According to r²SCAN, a Ru substitutional on In in hexagonal indium nitride (remark: the spin is unsure) has a no. of unpaired e⁻ (charge +3) of 2, a no. of unpaired e⁻ (charge +2) of 1, an on-site magnetic moment of Ru in the +3 charge state, integrated over the PAW sphere of 1.05 μ_B and an on-site magnetic moment of Ru in the +2 charge state, integrated over the PAW sphere of 0.59 μ_B.

According to r²SCAN + T-matrix and Boltzmann transport, a Zn substitutional on Ga in ZB gallium arsenide (defects of charge -1, ignoring scattering from mobile carriers) (remark: this method missed its lab check on dopants that give free carriers; the defect's scattering is probably a little low; the change in the bonds probably reaches beyond the atoms calculated) has a lattice thermal conductivity at room temperature for a defect concentration of 1 × 10¹⁷ cm⁻³ of 42.6 W/m-K, a lattice thermal conductivity at room temperature for a defect concentration of 1 × 10¹⁸ cm⁻³ of 42.5 W/m-K, a lattice heat conductivity for 1 × 10¹⁹ defects per cubic centimeter at room temperature of 42.1 W/m-K, a phononic thermal conductivity at room temperature with 1 × 10²⁰ defects per cubic centimeter of 38.6 W/m-K and a κ_lat(300 K) at a defect concentration of 1×10²¹ cm⁻³ of 26.4 W/m-K.

According to HSE06-D3(BJ)//r²SCAN+rVV10, the reaction P(SiH3)3(g) + Cl* → P(SiH3)2* + SiH3Cl(g) (exchange with a surface group; the two bonds swap partners) at a surface Ge atom next to Si on Cl-terminated Si(001)-(2×1) (surface supercell of 2.36 nm²) (remark: not checked against measurements; includes a rearrangement after desorption) has an energetic span δE, max(E_j − E_i) with state j after state i, desorption included of 0.80 eV.

According to rev-vdW-DF2, Mo(CH3C(CH2)(CH3)N)((CH3)3CN)(N(CH3)2)2 adsorbed on Mo/N-terminated β-Mo2N(001) has a q_Bader(ads) of -1.75 e, a ΔWF on adsorption, 1.62 nm² per adsorbate of -0.80 eV and a harmonic ν_max of the adsorbate of 3171 1/cm.

According to PBEsol, the band of the N-C stretch of CH3 bonded to N (mixed with the C-C stretch of CH3 bonded to C; the lower in wavenumber of 2 such; 3 modes per cell) at the reacting site after the step O-H* + Hf(NEtMe)4 → O-Hf(NEtMe)3* + HNEtMe on (2×1)-reconstructed Si(100) surface with each dimer capped by one OH and one H and all OH on the same side of the row (simulation cell of 1.2 nm²) (remark: not checked against measurements; the product may have lower forms) has an I_IR per cell (E ⊥ surface) of 4.7 km/mol.

According to RPBE//rev-vdW-DF2, the reaction C2H5* → CH3CH* + H* on Si-terminated ZrSi2(021) (axes c < a < b) (remark: not checked against measurements) has a ΔE_rxn (species adsorbed separately) of 0.43 eV.

According to r²SCAN-D4/SMD//B3LYP-D4, peracetic acid-mediated oxidation of the Si–H bond of SiH(GeH3)F-H (a molecular model of SiGe) in water (stepwise oxidation mechanism, 3 additional explicit waters, etchant concentration 1 mol/L) (remark: this method missed its lab check) has an effective activation Gibbs energy at 25 °C (maximum rise above the lowest preceding minimum, reactants included) of 43.0 kJ mol⁻¹ and a log10 of the Eyring rate constant per bond (s⁻¹) at 25 °C and 1 M etchant of 5.3.

According to harmonic transition-state theory on r²SCAN+rVV10//rev-vdW-DF2, the reaction Ti(N(CH3)2)2Cl2* + AlCl2* → Ti(N(CH3)2)2Cl* + AlCl3* on Al-terminated γ-TiAl(110) (remark: the same calculation in rev-vdW-DF2 missed its lab check on barriers; the slab's lower magnetic state isn't used) has a log10 of the forward reaction rate per site in s⁻¹ at unit coverages and 200 °C of 7.3, a log10 of the forward reaction rate per site in s⁻¹ at unit coverages and 300 °C of 8.2, a log10 of the forward reaction rate per site in s⁻¹ at unit coverages and 400 °C of 8.9 and a log10 of the reverse rate coefficient in s⁻¹ per surface site at 300 °C, for unit coverages of the reacting species of 7.4.

According to RPBE on r²SCAN+rVV10 geometries, a ferroelectric Pca2_1 ZrO2(001) film sandwiched between Ta-terminated TaC(111) electrodes under short-circuit conditions (film thickness 8 cation planes, misfit strain taken up by rock-salt TaC, sharp interfaces, no domain walls, P measured from cubic fluorite) (remark: the same calculation in r2SCAN+rVV10 missed its lab check; includes any change in the interface's bonding) has a Δφ_Bn on switching P from pointing toward the electrode to pointing away from it of -0.56 eV.

At the HSE06 level, an O vacancy with added H near the interface of HfO2/SiO2 on Si0.75Ge0.25(001) strained to Si (0.1 Å inside the amorphous SiO2 layer, measured from interface 1 with the upper (001) face of Si0.75Ge0.25) (remark: one site in one model; not checked against measurements) shows a binding energy (positive if bound) relative to interstitial H 6.6 Å into the Si0.75Ge0.25 (Fermi level at the VBM of Si0.75Ge0.25) of 0.77 eV, a binding energy (positive if bound) relative to interstitial H 6.6 Å into the Si0.75Ge0.25 (Fermi level at mid-gap of Si0.75Ge0.25) of 0.77 eV and a binding energy (positive if bound) relative to interstitial H 6.6 Å into the Si0.75Ge0.25 (Fermi level at the CBM of Si0.75Ge0.25) of 0.55 eV.

According to r²SCAN with semicore states, an O atom (bonded to 2 In and 2 Zn at 1.98 to 2.30 Å) in amorphous In-Ga-Zn oxide (In:Ga:Zn = 5:1:6) (defect-free, quenched sample 3) (remark: such values missed their lab check; a learned potential made the glass) has a ¹⁷O quadrupole coupling constant (C_Q) of -2.27 MHz.

According to transition-state theory on CCSD(T)//PBE0-D3(BJ), the gas-phase reaction SnCl3(NiPr2) → SnCl3(NHiPr) + propene (remark: not checked against measurements) has a log10 of the high-pressure-limit rate constant in s⁻¹ at 200 °C of -16.9, a log10 of the high-pressure-limit rate constant in s⁻¹ at 300 °C of -11.6 and a log10 of the high-pressure-limit rate constant in s⁻¹ at 400 °C of -7.9.